| Compound | Space group | System | observed | Functional | Remark | Result |
|---|---|---|---|---|---|---|
| Ti₇CN₆ | R3̄m | zirconium incorporated on the titanium sublattice (ZrTi) (site 4 of 4), Zr doping level: 14.3% | - | DFT-r2SCAN | - | lattice parameter a 3.038 Å; lattice parameter c 52.22 Å; mean distance between the dopant and its 6 nearest neighbours 2.249 Å; ΔV/V (per-atom volumes) 3.866 % |
| WSnO₅ | Pmc2₁ | aluminum incorporated on the tin sublattice (AlSn), site fraction 1/4 | - | DFT-r2SCAN | doubtful: it includes the strain energy of another functional's geometry | ΔE_sub -1.8 eV |
| HgCdCl₄ | C2/m | 2D sheet, 2-layer slab | - | PET-OMat-S+D3(BJ) (machine-learned potential) | - | cleavage energy Ecl 0.2 J/m² |
| WS3 | P4/ncc | neutral W vacancy, 32-atom cell, W-rich | - | SevenNet-0 (machine-learned potential) | doubtful: it relaxed to a cell whose proportions differ from the given one's by over 8% | E_form 2.1 eV |
| VNbS4 | Cmmm | (010) surface, 8.3 Å film | - | PET-OMAD-S (machine-learned potential) | - | specific surface energy 0.4 J/m² |
| C49 titanium disilicide | - | hafnium incorporated on the titanium sublattice (HfTi), Hf doping level: 25% | - | DFT (LDA) | - | DOS within ~0.4 eV of EF 0.295 states/eV per atom |
| Sn3Si3Ge10 | Imm2 | neutral H interstitial, 32-atom cell | - | DFT-PBE | - | largest host-atom relaxation distance 0.480 Å |
| Al (aluminum) | - | slab cut parallel to the (111) plane, ~12 Å thick | - | DFT-PBE | - | work function 4.1 eV |
| Ti4O5 | I4/m | (100) surface, 13.3 Å film | - | DFT (LDA) | doubtful: it includes the strain energy of another functional's geometry | specific surface energy 1.9 J/m² |
| ZrTiC2 | P4/mmm | neutral Zr-on-Ti antisite, 32-atom cell | - | DFT (LDA) | - | DOS within ~0.4 eV of EF 0.165 states/eV per atom |
| ZnMgO₂ | P3m1 | (112̄0) surface plane, d_slab = 4.9 Å | - | MACE-MPA-0 (machine-learned potential) | - | specific surface energy 1.2 J/m² |
| InBi (indium bismuthide) | P4/nmm | - | - | WC | - | DOS within ~0.4 eV of EF 0.343 states/eV per atom |
| Ag₃Au | P6₃/mmc | (0001) surface plane, d_slab = 11.8 Å | - | revPBE | doubtful | DOS within ~0.2 eV of EF 0.369 states/eV per atom |
| clausthalite (lead(II) selenide) | - | (0 0 1) surface plane, d_slab = 15.6 Å | PbSe (Fm-3m): electron affinity 4.2 eV | DFT-PBE | - | CBM depth below vacuum 3.8 eV |
| HgLiNa | P6̄m2 | indium incorporated on the lithium sublattice (InLi), site fraction 1/12 | - | TPSS | doubtful: it includes the strain energy of another functional's geometry | ΔE_sub -0.1 eV |
| tetragonal zirconium dioxide | - | (1 0 0) surface plane, d_slab = 9.0 Å | - | DFT-r2SCAN | - | E_vac − E_VBM 5.3 eV |